{"compound": "Pt(CH2CHCH2)2 + O → Pt(CH2CHCH2) + CH2CH(CH2)O reaction with all species adsorbed on Pt(111)", "method": "optB88-vdW//rev-vdW-DF2", "remark": "this method puts whole depositions too far uphill", "reaction energy at infinite separation of the adsorbed species [eV]": 0.04}
{"compound": "ordered Hf0.5Zr0.5O2", "space_group": "Pc", "system": "N_O–La_Zr pair, atomically ordered alloy, global-minimum geometry for each charge state q", "method": "hybrid DFT (HSE06)", "remark": "not checked against measurements", "relaxation volume in charge state 0 [Å³]": 12.8, "strain derivative of the formation energy in charge state 0 under tensile biaxial strain in the (001) plane [meV/%]": -189, "strain coefficient of the formation energy for uniaxial stress along [100], tension positive, charge state q = 0 [meV/%]": -86}
{"compound": "a-SiO2 with 4.1 F/nm²", "system": "etch step (*O)SiF3 + CF3(g) → *OCF3 + SiF3(g) (CF3• breaking the last Si-O back bond, from the O side; once the site has reacted with 1 HF), bonded neighbors of one Si in the initial state: F (1.56 Å), F (1.56 Å), F (1.57 Å), O (1.60 Å), lateral cell area 1.45 nm²", "method": "rev-vdW-DF2//r2SCAN+rVV10", "remark": "r2SCAN+rVV10 missed its lab check on barriers; one patch of a glass that a learned potential made; one site of one small amorphous model; semilocal DFT tends to lower or remove radicals' barriers; the surface is metastable, as it has a lower form", "intrinsic activation energy (relative to the adsorbed reactant) [eV]": 2.09, "transition state energy with respect to the separated reactants [eV]": 2.00, "reverse activation energy from the adsorbed products [eV]": 0.47}
{"compound": "cubic O3Y2", "system": "V_O–F_O pair, charge 0, spin 1/2, about C1 symmetry, nucleus: Y with 4 O at 2.22 to 2.35 Å and 1 F at 2.58 Å, with the most spin", "method": "DD-PBE0 on HSE06 geometries", "remark": "hardly checked against measurements for such a metal; the orbital term is left out, and may be large; the isotropic part lacks core polarization", "isotropic part of the ⁸⁹Y hyperfine tensor [MHz]": -39.2, "⁸⁹Y uniaxial hyperfine constant (A∥ − a_iso)/2 [MHz]": -4.55}
{"compound": "bare MgO(100)", "system": "ligand transfer O* + TiF4 → O-TiF3* + F*, which hands F to a top Mg atom (originally bonded to 5 O), 1.41 nm² cell", "method": "HSE06-D3(BJ)//r2SCAN+rVV10", "remark": "not checked against measurements; a higher saddle may lie on the way; the saddle may be that of another motion", "intrinsic activation energy (relative to the adsorbed reactant) [eV]": 2.34, "transition state energy with respect to the separated reactants [eV]": -0.23, "energy barrier for the back reaction [eV]": 0.00}
{"compound": "cubic Al2Au", "space_group": "Fm-3m", "system": "Co diffusing by the vacancy mechanism, substituting for Al, as a complex with a vacant Al site", "method": "DFT (r2SCAN)", "remark": "not checked against measurements; activation energies built on it missed their lab check", "migration barrier in all three dimensions [eV]": 1.11, "energy of the highest solute–vacancy exchange transition state above the lowest-energy solute–vacancy pair [eV]": 1.07}
{"compound": "adsorbate-free Si(100) reconstructed p(2×2) with buckled dimers", "system": "reaction CoCp2 → Co(C5H5)* + C5H5* (dissociative adsorption), A = 1.18 nm² per surface cell", "method": "r2SCAN+rVV10", "remark": "this method missed its lab check on barriers; a lower path may exist; its electronic state is in doubt; the saddle covers only part of the step", "activation barrier from the adsorbed state [eV]": 1.06, "E_TS relative to separated reactants [eV]": -1.26}
{"compound": "cubic Ta", "space_group": "Im-3m", "system": "diffusion of interstitial Fe", "method": "optB86b-vdW on r2SCAN geometries", "remark": "not checked against measurements; activation energies built on it missed their lab check", "migration barrier in all three dimensions [eV]": 0.11}
{"compound": "amorphous Ga-Zn oxide (Ga:Zn = 1:2)", "system": "Ga atom (bonded to 4 O at 1.84 to 1.91 Å), defect-free, quenched sample 6", "method": "HSE06 on r2SCAN geometries", "remark": "such values missed their lab check; a learned potential made the glass", "⁷¹Ga C_Q [MHz]": 15.4}
{"compound": "non-crystalline HfO2 on top of a single WS2 monolayer", "system": "S atom (bonded to 3 W at 2.37 to 2.38 Å; 3.2 Å from the defect's centre; 1.4 Å into the monolayer WS2 from the other interface) at an S vacancy (charge -1; spin moment 1 μB; 1.5 Å into the monolayer WS2 from the interface) in a stack", "method": "PBEsol ΔSCF on HSE06+D3(BJ) geometries", "remark": "atoms' shifts narrowly missed their lab check; one small model of the interface; the mean of any spin-split line", "S 2p BE shift with respect to the mean line of pristine 1L WS2 [eV]": -0.55}
{"compound": "amorphous InGaZnO4", "system": "O atom (bonded to 1 In and 3 Zn; 2.96 Å from the defect) at an O vacancy holding one H (charge -1; as H on metal; the missing O was bonded to 3 In; nearest metals In at 1.7 Å, In at 1.8 Å, In at 2.2 Å, Zn at 3.1 Å and In at 3.2 Å)", "method": "DFT (r2SCAN)", "remark": "not checked against measurements; a learned potential made the glass; it may ionize in a larger cell; metals trap two of the electrons, and in HSE06 such forms are almost never as stable as charge +1; without the cell's charged background, about 0.2 eV higher per unit of positive charge; with the core hole its sign may differ", "O 1s binding energy shift in the initial-state approximation, relative to the O mean in the pristine film [eV]": 0.04, "initial-state oxygen 1s core-electron binding energy minus that of the same atom without the defect [eV]": -0.16}
{"compound": "polar o-phase (Pca21) ZrO2 (010) film with 6 layers of metal ions and vacuum on both sides", "system": "polar axis c, 2×1 cell, bare, doped with 2 N for O and 1 O vacancy per 54 Å² cell, dopants in the outermost cation layer", "method": "LDA on r2SCAN+rVV10 geometries", "remark": "not checked against measurements", "E_sol (NH3 in, H2O out) [eV per N]": 2.501, "change in vacuum-level offset upon doping (face nearer the dopants minus far face) [eV]": -0.97}
{"compound": "non-crystalline In–Ga–Zn oxide with [In]:[Ga]:[Zn] = 1:1:2", "system": "O atom (bonded to 1 In and 2 Zn; 3.14 Å from the defect) at interstitial H (charge +1; as a hydroxyl; nearest metals Ga at 2.5 Å, In at 2.7 Å, Zn at 2.7 Å, Zn at 2.7 Å and Zn at 2.9 Å)", "method": "DFT (r2SCAN)", "remark": "such values missed their lab check; a learned potential made the glass; the sign means little, as η is near 1", "NQCC C_Q for ¹⁷O [MHz]": -4.00, "electric-field-gradient (EFG) asymmetry η": 0.92}
{"compound": "cubic GaSb", "space_group": "F-43m", "system": "under uniaxial tension along [211], all other stress components relaxed", "method": "RPBE", "remark": "the same calculation in r2SCAN missed its lab check", "tensile σ_ideal (first true-stress peak) [GPa]": 7.33}
{"compound": "reaction Cu(Me-amd)* → Cu* + Me-amd* on Al/Cu-terminated η2-CuAl(001) (axes b < c < a)", "system": "Me-amd: N,N'-dimethylacetamidinate", "method": "r2SCAN+rVV10//rev-vdW-DF2", "remark": "this method puts whole depositions too far uphill", "reaction energy at infinite separation of the adsorbed species [eV]": -0.12}
{"compound": "dissociation of adsorbed SiCl2N(CH3)2 into adsorbed N(CH3)2 and SiCl2 on the (110) surface of tetragonal MoSi2, Mo/Si-terminated", "method": "r2SCAN+rVV10//rev-vdW-DF2", "remark": "not checked against measurements", "reaction energy at infinite separation of the adsorbed species [eV]": 0.44}
{"compound": "a-InGaO (In:Ga = 1:5)", "system": "O atom (neighbours Ga at 1.96 Å (which has 4 O), Ga at 1.97 Å (4 O), In at 2.18 Å (5 O), In at 2.38 Å (6 O); 2.25 Å from the defect) at an O vacancy (charge +2; the missing O was bonded to 1 In and 2 Ga; nearest metals Ga at 2.1 Å, In at 2.3 Å, Ga at 3.1 Å, Ga at 3.5 Å and In at 3.6 Å), spectrum broadened by 1 eV, photon energies calibrated using the experimental ZnO peak", "method": "LAK with a full core hole on r2SCAN geometries", "remark": "such values missed their lab check; a learned potential made the glass", "oxygen K-edge XAS onset (0.25 Mb cross-section threshold) [eV]": 532.59, "center of mass of the O K-edge XAS spectrum between 528 and 548 eV [eV]": 538.32, "energy position of peak 1 of 4 in the O K-edge X-ray absorption near-edge structure [eV]": 533.9, "hν at the 2nd of 4 O K-edge absorption maxima [eV]": 536.8, "energy of the 3rd of 4 peaks in the O K-edge XAS spectrum [eV]": 540.7, "O K-edge NEXAFS peak position (4th of 4) [eV]": 544.8}
{"compound": "non-crystalline In–Ga–Zn oxide with [In]:[Ga]:[Zn] = 5:1:3", "system": "Zn atom (bonded to 4 O; 2.47 Å from the defect) at interstitial H (charge +1; as a hydroxyl; nearest metals Zn at 2.4 Å, Zn at 2.5 Å, Zn at 2.5 Å, In at 2.6 Å and In at 2.7 Å)", "method": "LAK on r2SCAN geometries", "remark": "such values missed their lab check; a learned potential made the glass; the structure isn't a minimum in HSE06; includes a lasting rearrangement of the glass", "C_Q(⁶⁷Zn) [MHz]": 25.4}
{"compound": "w-AlN", "system": "Ge_Al–Ca_Al pair, charge +1, spin 1/2, about C1 symmetry, nucleus: Al with 4 N at 1.86 to 1.94 Å, 1.94 Å from the atom with the most spin", "method": "hybrid DFT (HSE06)", "remark": "the isotropic part lacks core polarization", "aluminum-27 A-tensor principal value closest to zero [MHz]": -19.7, "intermediate-magnitude principal component of A(²⁷Al) [MHz]": -22.1, "principal ²⁷Al hyperfine coupling of largest magnitude [MHz]": -23.0}
{"compound": "amorphous-phase W72N18O10", "system": "quenched from the melt", "method": "DFT (PBEsol)", "remark": "a learned potential made the glass", "typical nearest-neighbor distance r_NN among O atoms [Å]": 2.50, "typical interatomic distance from oxygen to the closest nitrogen [Å]": 2.65, "typical interatomic distance from oxygen to the closest tungsten [Å]": 2.00, "typical nearest-neighbor distance r_NN among N atoms [Å]": 2.86, "typical interatomic distance from nitrogen to the closest tungsten [Å]": 2.00, "typical nearest-neighbor distance r_NN among W atoms [Å]": 2.62}
{"compound": "[V(H2O)6]³⁺(aq) + C6H5O7³⁻(aq) ⇌ [V(C6H5O7)(H2O)3](aq) + 3 H2O", "system": "ligand, in any protonation state: citrate", "method": "PBE0-D3(BJ)/SMD//B3LYP-D4 with 12 explicit outer waters", "remark": "the same calculation in ωB97M-V/SMD missed its lab check; the method's mean absolute error on like measurements is 3.3 log units", "decadic logarithm of the complexation constant at 25 °C": 17.7}
{"compound": "F_O in amorphous In-Ga oxide (In:Ga = 1:1)", "system": "at the oxygen site bound to gallium at 1.90 and 1.92 Å and to indium at 2.24 Å before defect formation", "method": "DD-PBE0", "remark": "a learned potential made the glass; not checked against measurements; one site in one model; one of its charges may have a lower form; may include the glass's own relaxation", "trap depth E_c − E_t (+/-) [eV]": -0.35}
{"compound": "the reaction HI* → H* + I* on Rh(111) precovered with 1.9 (MeCp) per nm²", "system": "1.57 nm² cell", "method": "r2SCAN+rVV10//rev-vdW-DF2", "remark": "the same calculation in rev-vdW-DF2 missed its lab check on clean surfaces' barriers; any barrier to entering the layer is left out; the saddle is mainly another motion than the bond's breaking; the slab's lower magnetic state isn't used", "apparent activation energy relative to the gas-phase reactant [eV]": -0.77}
{"compound": "a-InGaO (In:Ga = 1:2)", "system": "metal with a share of the trapped electrons at an O vacancy holding one H (charge -1; with two electrons trapped on metals)", "method": "DFT (r2SCAN)", "remark": "such values missed their lab check, which had only other elements; a learned potential made the glass; some sites may ionize in a larger cell; some sites aren't minima in HSE06; some sites include a lasting rearrangement of the glass; most sites are probably less stable than at charge +1", "mean abs(C_Q) of ¹¹⁵In over 28 sites where the atom is In [MHz]": 296, "minimum magnitude of the ¹¹⁵In quadrupolar coupling constant C_Q over 28 In sites [MHz]": 125, "largest absolute ¹¹⁵In quadrupole coupling constant C_Q among 28 sites where the atom is In [MHz]": 489, "spread (1 s.d.) in the absolute value of the nuclear quadrupole coupling constant C_Q of ¹¹⁵In among 28 sites where the atom is indium [MHz]": 97, "mean absolute nuclear quadrupole coupling constant C_Q of indium-115 across the 5 sites with 3 bonded oxygen neighbours [MHz]": 398, "mean absolute nuclear quadrupole coupling constant C_Q of indium-115 across the 13 sites with 4 bonded oxygen neighbours [MHz]": 279}